Simulation summary

When AlGa2Nb (space group I-4m2) is calculated with r2SCAN meta-GGA, the absorptive part ε_2 of the interband dielectric function averaged from 800 to 2500 nm is 11.
We ran r²SCAN+rVV10 on AuBr5Cs2 (space group I4mm) and found that its electron effective mass for density of states calculations is 5.2 m_e, its effective DOS N_c (T = 300 K) is 3e+20 cm^-3, its energy separation between the two lowest conduction bands is 3.11 eV, its effective mass of a hole (m*_h) is 2.4 m_e, its m_h* (DOS) is 7.2 m_e and its effective valence band density of states (300 K) is 4.8e+20 cm^-3.